DFT results

Q: What does PET-MAD-S 1.6 (machine-learned potential) give for Ca3WN3 in P63/m?
A: The bulk modulus B0 is 61 GPa.

Q: What does HISS give for a free-standing 2D crystal of SnTeS4 in Pmn21, #31 (3 ML)?
A: The valence band maximum below the vacuum level is 6.5 eV.